amorphous SiO2 with 4.1 OH per nm², reaction O-H* + HfCp(NMe2)3 → O-Hf(C5H5)(NMe2)2* + HNMe2 (HfCp(NMe2)3 = (cyclopentadienyl)tris(dimethylamido)hafnium) at a full inhibitor layer of acetic acid (bound by AcOH + OH* → C2H3O2* + H2O; 3.4 per nm²), less one molecule per cell,, 1.45 nm² cell, gas at 10 Pa / transition-state theory on rev-vdW-DF2//r²SCAN+rVV10 (remark: not checked against measurements; from a constrained structure, not a true saddle; one patch of a glass that a learned potential made; the slab has a lower form; with estimated vibrations) / Arrhenius activation energy at 250 °C, relative to the adsorbed state 0.61 eV / log10 of the surface reaction rate constant relative to the adsorbed state, k in s⁻¹, T = 250 °C 4.4 / log10 of the backward rate constant (s⁻¹) at 250 °C 2.3 / decadic logarithm of the reaction probability per incident molecule at 250 °C -8.2
BH<sub>3</sub>(ads) → BH<sub>2</sub>(ads) + H(ads) on Mo(110) at a (CH<sub>3</sub>)<sub>3</sub>CN precoverage of 1.7 nm⁻², 1.75 nm² cell / harmonic transition-state theory on rev-vdW-DF2 (remark: this method missed its lab check on clean surfaces' barriers; any barrier to entering the layer is left out) / common logarithm of the reaction probability per surface collision from the gas phase at 300 °C, layer blocking not included 0.0
amorphous InGaZnO<sub>4</sub>, O atom (neighbours Ga at 1.84 Å (which has 4 O), Ga at 1.84 Å (4 O), Zn at 2.03 Å (4 O); 3.77 Å from the defect) at an O vacancy (charge 0; the missing O was bonded to 1 In and 2 Ga; nearest metals Ga at 1.9 Å, In at 2.2 Å, Ga at 3.0 Å, In at 3.0 Å and Zn at 3.5 Å) / r²SCAN with half a core hole (remark: such values missed their lab check; a learned potential made the glass; includes a lasting rearrangement of the glass) / change in oxygen K-edge X-ray absorption onset energy from that of the same atom without the defect -0.25 eV / O K-edge absorption centroid shift relative to the same atom without the defect 0.02 eV
gaseous SnH(NH2)2, name: diamidohydridotin / binary-encounter-Bethe (BEB) theory on Hartree-Fock orbitals with an ωB97M-V threshold (remark: not checked against measurements) / total EI cross section (50 eV) 9.24 Å² / total EI cross section (70 eV) 9.56 Å² / total EI cross section (100 eV) 9.13 Å² / total EI cross section (200 eV) 7.07 Å² / total EI cross section (500 eV) 4.07 Å² / total EI cross section (1000 eV) 2.45 Å²